* t-phase Hf0.5Zr0.5O2 (P42/nmc) with 18.8% Sc (cation-site basis) and 4.69% compensating O vacancies (O-site basis), zero external stress, random alloy modelled by one Hf13Zr13Sc6O61 SQS: r²SCAN+rVV10 (remark: this method missed its lab check; the tetragonal cell is distorted, and is tetragonal only on average; nearer to cubic than to tetragonal) one third of the trace of the static dielectric tensor at fixed strain 29.9, smallest principal value of εr^S (static) 25.6, middle principal static relative permittivity at fixed strain 30.3, largest eigenvalue of the static dielectric tensor at fixed strain 33.8
* TiO2:Hf (rutile, 1 Hf_Ti in 8 f.u.), (110) film clamped to the lattice of SnO2, space group P1, the ideal rutile cell's axes a ≤ b, single domain at 0 K and fixed strain: PBEsol (remark: the same calculation in r2SCAN+rVV10 missed its lab check; functionals give different space groups; for one orientation of the dopants; the cell is polar, so this may be a frozen ferroelectric's response; undoped rutile TiO2 comes out much too soft) orientationally averaged static dielectric constant 119, static εr perpendicular to the film surface 69.6, static κ along the a axis 67.8, b-axis static k value 59.0, static permittivity εc 229
* tetragonal (P42/nmc) ZrO2 with Se on 6.25% of the anion sites, Zr32O60Se4 supercell, cell shape and volume relaxed to zero stress: r²SCAN+rVV10 (remark: this method missed its lab check; the tetragonal cell is distorted, and is tetragonal only on average; the cell is held, and may deform if free; linear only in small fields) one third of the trace of the static dielectric tensor at fixed strain 36.3, smallest principal value of εr^S (static) 21.4, middle principal static relative permittivity at fixed strain 38.0, largest eigenvalue of the static dielectric tensor at fixed strain 49.4
* polar orthorhombic (Pca21) HfO2 with Ni on 9.38% of the cation sites and compensating vacancies on 4.69% of the O sites, zero external stress, random alloy modelled by one Hf29Ni3O61 SQS: HSE06 one third of the trace of the static dielectric tensor at fixed strain 20.7, static dielectric constant along the long a axis at fixed strain 17.9, clamped static relative permittivity along b 21.5, static relative permittivity εr along the polar c-axis at constant strain 22.6
* tetragonal (P42/nmc) HfO2 with Ba on 3.12% of the cation sites and compensating vacancies on 1.56% of the O sites, clamped to the polar phase's (111) plane at +3% biaxial strain, in its own lowest orientation, one quasi-random Hf31BaO63 cell: PBEsol (remark: the same calculation in r2SCAN+rVV10 missed its lab check; the tetragonal cell is distorted, and is tetragonal only on average) one third of the trace of the static dielectric tensor at fixed strain 27.3, out-of-plane static dielectric constant (constant strain, fourfold axis ~55° from the surface normal) 24.5, smallest principal value of εr^S (static) 20.2, middle principal static relative permittivity at fixed strain 28.5, largest eigenvalue of the static dielectric tensor at fixed strain 33.2
* t-phase ZrO2 (P42/nmc) with 6.25% Al (cation-site basis) and 1.56% compensating O vacancies (O-site basis), epitaxially strained to the (001) plane of the polar phase at +1% biaxial strain, in its own lowest-energy orientation, single Zr30Al2O63 SQS: r2SCAN (remark: the same calculation in r2SCAN+rVV10 missed its lab check; the tetragonal cell is distorted, and is tetragonal only on average; functionals disagree widely) one third of the trace of the static dielectric tensor at fixed strain 18.1, static relative permittivity perpendicular to the film plane, strain held fixed, 4-fold axis lying in the plane 20.0, smallest principal value of εr^S (static) 14.7, middle principal static relative permittivity at fixed strain 19.0, largest eigenvalue of the static dielectric tensor at fixed strain 20.5
* P42/nmc-phase HfO2 with 12.5% Ta cation substitution compensated by vacancies on 3.12% of the cation sites, zero external stress, random alloy modelled by one Hf27Ta4O64 SQS: r²SCAN+rVV10 (remark: this method missed its lab check; the tetragonal cell is distorted, and is tetragonal only on average; linear only in small fields) one third of the trace of the static dielectric tensor at fixed strain 39.4, smallest principal value of εr^S (static) 21.6, middle principal static relative permittivity at fixed strain 40.0, largest eigenvalue of the static dielectric tensor at fixed strain 56.5
* monoclinic (P21/c) ZrO2 with Ba on 6.25% of the cation sites and compensating vacancies on 3.12% of the O sites, clamped to the polar phase's (001) plane at -2% biaxial strain, in its own lowest orientation, one quasi-random Zr30Ba2O62 cell: r2SCAN (remark: not checked against measurements) one third of the trace of the static dielectric tensor at fixed strain 19.8, clamped static out-of-plane κ for the long axis along the film normal and the 2-fold axis in the film plane 17.6, average ion-clamped dielectric constant ε∞ 4.85, smallest principal value of εr^S (static) 16.9, middle principal static relative permittivity at fixed strain 21.1, largest eigenvalue of the static dielectric tensor at fixed strain 21.4
* gallium–scandium co-doped tetragonal Hf0.5Zr0.5O2 (P42/nmc), on 6.25% and 6.25% of cation sites respectively, with 3.12% of O sites vacant as compensation, zero external stress, random alloy modelled by one Hf14Zr14Ga2Sc2O62 SQS: PBEsol (remark: the same calculation in r2SCAN+rVV10 missed its lab check) one third of the trace of the static dielectric tensor at fixed strain 32.4, smallest principal value of εr^S (static) 27.9, middle principal static relative permittivity at fixed strain 32.9, largest eigenvalue of the static dielectric tensor at fixed strain 36.5
* tetragonal (P42/nmc) Hf0.5Zr0.5O2 with Lu on 12.5% of the cation sites and compensating vacancies on 3.12% of the O sites, stress-free, one quasi-random Hf14Zr14Lu4O62 cell: LDA (remark: the same calculation in r2SCAN+rVV10 missed its lab check) one third of the trace of the static dielectric tensor at fixed strain 30.6, smallest principal value of εr^S (static) 25.9, middle principal static relative permittivity at fixed strain 31.2, largest eigenvalue of the static dielectric tensor at fixed strain 34.7
* (Mg, Ta) co-doped monoclinic HfO2 (P21/c) with 6.25% Mg and 12.5% Ta on the cation sites, zero external stress, random alloy modelled by one Hf26Ta4Mg2O64 SQS: HSE06 one third of the trace of the static dielectric tensor at fixed strain 17.9, smallest principal value of εr^S (static) 15.0, middle principal static relative permittivity at fixed strain 18.4, largest eigenvalue of the static dielectric tensor at fixed strain 20.2
* Hf0.5Zr0.5O2:Bi (18.8 cat%) in the monoclinic P21/c phase with compensating V_O on 4.69% of sites, zero external stress, random alloy modelled by one Hf13Zr13Bi6O61 SQS: HSE06 one third of the trace of the static dielectric tensor at fixed strain 21.1, smallest principal value of εr^S (static) 18.4, middle principal static relative permittivity at fixed strain 20.9, largest eigenvalue of the static dielectric tensor at fixed strain 23.9
* Ga,F-codoped monoclinic ZrO2 (P21/c) with Ga on 3.12% of cation sites and F on 1.56% of anion sites, zero external stress, random alloy modelled by one Zr31GaO63F SQS: HSE06 one third of the trace of the static dielectric tensor at fixed strain 19.0, smallest principal value of εr^S (static) 16.1, middle principal static relative permittivity at fixed strain 19.8, largest eigenvalue of the static dielectric tensor at fixed strain 21.1
* rutile TiO2 with 1 Mg for Ti and 1 O vacancy in 8 formula units, lowest arrangement found, (110) film at -2% biaxial strain, space group Cm, the ideal rutile cell's axes a ≤ b, single domain at 0 K and fixed strain: LDA (remark: the same calculation in r2SCAN+rVV10 missed its lab check; for one orientation of the dopants; the cell is polar, so this may be a frozen ferroelectric's response; undoped rutile TiO2 comes out much too soft) orientationally averaged static dielectric constant 46.8, static εr perpendicular to the film surface 68.6, static κ along the a axis 49.6, b-axis static k value 49.6, static permittivity εc 41.3
* (La, Nb) co-doped monoclinic ZrO2 (P21/c) with 6.25% La and 6.25% Nb on the cation sites, epitaxially strained to the (001) plane of the polar phase at 0% biaxial strain, in its own lowest-energy orientation, single Zr28La2Nb2O64 SQS: r2SCAN (remark: not checked against measurements) one third of the trace of the static dielectric tensor at fixed strain 22.4, clamped static out-of-plane κ for the long axis along the film normal and the 2-fold axis in the film plane 18.1, average ion-clamped dielectric constant ε∞ 4.96, smallest principal value of εr^S (static) 17.8, middle principal static relative permittivity at fixed strain 24.3, largest eigenvalue of the static dielectric tensor at fixed strain 25.1
* HfO2:Cr (6.25 cat%) in the monoclinic P21/c phase with compensating V_O on 1.56% of sites, zero external stress, random alloy modelled by one Hf30Cr2O63 SQS: LDA one third of the trace of the static dielectric tensor at fixed strain 17.4, smallest principal value of εr^S (static) 14.6, middle principal static relative permittivity at fixed strain 17.9, largest eigenvalue of the static dielectric tensor at fixed strain 19.7